The Ni-F pair (Ni on Cu's site and F on Cu's site) in Cu [No. 225] (separated by 4.33 Å in a supercell with 108 lattice sites, nominal site-to-site distance 4.37 Å, 1 host atom adjacent to both) was studied in r²SCAN, where its local magnetic moment on Ni equals 0.00 μB and its local magnetic moment on F equals 0.00 μB.